Simulation summary

Task: estimate the DD-RSH-CAM result for lanthanum incorporated on the aluminum sublattice (LaAl) in GaAl7N8 (space group Cm) (ordered alloy, Wyckoff position 2a, coordinated by 4 N at an average distance of 1.90 Å).
Answer: zero-phonon line for electron capture in charge state +1 4.79 eV, reorganization energy for electron capture by the q = +1 defect 0.79 eV, average phonon energy ⟨ħω⟩ for electron trapping at a defect of charge +1 69 meV, lower-bound Huang-Rhys factor for capture of an electron by the defect with charge +1 11.4, classical electron capture barrier for charge state +1 5.09 eV and vertical emission energy for radiative electron capture by the +1 state 4.01 eV

Q: What does HSE give for an interstitial titanium atom (Ti_i) in 2H-WSe2?
A: The nearest-neighbour distance d_NN of Ti (neighbour: Se), charge +2 is 2.60 angstrom, the nearest-neighbour distance d_NN of Ti (neighbour: Se), charge +1 is 2.60 angstrom and the nearest-neighbour distance d_NN of Ti (neighbour: Se), charge 0 is 2.59 angstrom.

Q: What does RPBE on r²SCAN geometries give for Al substituting for Zr in amorphous Zr61Ni39 (averaged over sites) (remark: not checked against measurements; a learned potential made the glass; only 2 sites gave a value; sites were chosen for an easy hop of the host's atom)?
A: The hopping barrier to a neighbouring vacant Zr site is 1.09 eV.

Task: estimate the HSE result for W_Ga near the a-HfO2/a-InGa3Zn2O8 interface (5.8 Å into the a-InGa3Zn2O8 from interface 1) (remark: one site in one model; one charge is only metastable; the glass itself may hold the carrier; includes a wider rearrangement of the stack; this method missed its lab check).
Answer: E_t − E_v (+3/+2), a-InGa3Zn2O8 2.96 eV

Task: estimate the harmonic transition-state theory on optB88-vdW//rev-vdW-DF2 result for the elementary step cyclo[CH2CHCHCH2CHCHCHCH]* + O* -> cyclo[CH2CHCHCHCHCHCHCH]* + OH* on the Cu(111) surface (remark: the same calculation in rev-vdW-DF2 missed its lab check on barriers).
Answer: lg(k_f/s⁻¹) at 200 °C, site-normalised, unit coverages 11.4, lg(k_f/s⁻¹) at 300 °C, site-normalised, unit coverages 11.7, lg(k_f/s⁻¹) at 400 °C, site-normalised, unit coverages 12.0 and base-10 logarithm of the per-site reverse rate constant in s⁻¹ at 300 °C and unit coverages 5.1

Q: What does ωB97M-V//ωB97X-D3(BJ) give for gaseous ZrO (name: zirconium monoxide) (remark: a ground state's spin is unsure; spin-contaminated)?
A: The ground-state spin multiplicity (2S + 1) is 1.

Q: What does r²SCAN+rVV10 give for the reaction Cl* + H* → HCl(g) (recombinative desorption) at two neighbouring rebonded atoms at a step's foot (Si-Cl and Ge-H) on stepped Si(001)-(2×1) with rebonded SB steps, Cl-terminated except at the reaction site (surface supercell of 4.73 nm²) (remark: not checked against measurements)?
A: The overall reaction energy, products separated is 2.82 eV, the energy of reaction to the adsorbed products (desorption not included) is 2.36 eV and the energy required to desorb the gaseous product is 0.47 eV.

Q: What does LC-ωPBE-D3(BJ)/SMD//B3LYP-D4 give for the reaction of HF2⁻ with Ge(GeH3)F2-H (a germanium cluster model) in water that breaks the Ge–H bond (explicit solvation by 3 further H2O, 1 mol dm⁻³ etchant, by an associative mechanism) (remark: this method missed its lab check; the change with temperature is unreliable; ωB97M-V's barriers for Ge and SiGe are far above those from measured etch rates)?
A: The log₁₀(k_TST/s⁻¹) per bond (80 °C, [etchant] = 1 M) is -6.3.

Task: estimate the HSE06 ΔSCF result for an N atom (bonded to 1 H at 1.02 Å and 3 Si at 1.79 to 1.90 Å; 3.5 Å from the defect's centre; 3.2 Å into the amorphous Si3N4 from the interface at the metal face (0001) of Al0.25Ga0.75N) at an N vacancy (charge -1; 3.4 Å into the amorphous Si3N4 from the interface at the metal face (0001) of Al0.25Ga0.75N) in a stack of Si3N4 on the polar faces of Al0.25Ga0.75N (remark: atoms' shifts narrowly missed their lab check; one small model of the interface; includes this model's interface dipole).
Answer: N 1s BE shift (reference: mean line position inside defect-free Al0.25Ga0.75N) 1.96 eV

Task: estimate the r²SCAN result for a lithium–germanium defect pair (LiGa–GeGa) in wurtzite GaN (space group P63mc) (charge -1, Cs symmetry, local vibrational mode: the 8th highest of 8, in a phonon gap) (remark: its lab check passed, but had no case like this).
Answer: Δω_harm (⁷Li → ⁶Li at the defect) 8.6 cm⁻¹ and change in harmonic vibrational frequency upon ¹⁵N labeling of one ¹⁴N located 2.02 Å from the Li of the defect -3.3 cm⁻¹

Task: estimate the RPBE//r²SCAN+rVV10 result for the reaction AlH2* + F* + H2(g) → AlH3* + HF(g) at the added Al atom (originally bonded to 5 F) on α-AlF3 (01-12) surface with one additional AlF3 unit on it (cell area 1.92 nm²) (remark: not checked against measurements; a state may be metastable).
Answer: energy change on ligand uptake 1.95 eV

Task: estimate the r²SCAN+rVV10 result for one Ne atom in sp²-bonded a-BN (at the top of the barrier for crossing a ring of 7 B and 7 N at one periodic cell's bottleneck, centred 1.63 Å from the nearest atom of the undisturbed structure, closest gas–glass contact Ne–N 2.33 Å) (remark: the glass is a bond-switching model; bonds of the glass change).
Answer: maximum guest harmonic frequency in the frozen-host approximation 390 cm⁻¹ and 2nd largest harmonic wavenumber of the guest species with the host immobilized 210 cm⁻¹